MgGeTeO6 (P312) was studied in r2SCAN-L (remark: doubtful), where its hole mass (harmonic mean over directions) equals 3.117 m_e.
Within PBEsol, AlNSe₂Zn₂ (Cmc2₁, No. 36) is found to have a hole mass (harmonic mean over directions) of 0.399 m_e, a shear modulus (Hill average) of 41.96 GPa, a Young's modulus (Hill average) of 109.6 GPa, a Poisson's ratio (Hill average) of 0.306 and a longitudinal speed of sound in a polycrystal of 5.388 km/s.
Within rev-vdW-DF2, P₂O₅ (phosphorus pentoxide) (P6₃/mmc, No. 194) (remark: doubtful) is found to have a hole mass (harmonic mean over directions) of 1.991 m_e.
Within rev-vdW-DF2, S₆TiZr₂ (P3̄1c, No. 163) is found to have a hole mass (harmonic mean over directions) of 0.594 m_e and an energy relative to the P-31m order with 67% unlike pairs of -0.153 meV/atom.
C₄H₁₂CuN₂O₄ (P2₁/c, No. 14) was studied in PBEsol+D3(BJ) (remark: doubtful), where its hole mass (harmonic mean over directions) equals 5.205 m_e.
Within rSCAN, BeMg3S2Se2 (R3m) (-1.5% biaxial strain in the (10-10) plane) is found to have a hole mass (harmonic mean over directions) of 0.652 m_e.
CdHgTe₄Zn₂ (Cm, No. 8) was studied in optB86b-vdW (remark: doubtful: the gap is so narrow that the bands may be inverted), where its hole mass (harmonic mean over directions) equals 0.076 m_e.
Within r2SCAN, ordered ZnS₀.₅Se₀.₅ (R3m, No. 160) (at 4.5 GPa) is found to have a hole mass (harmonic mean over directions) of 0.337 m_e.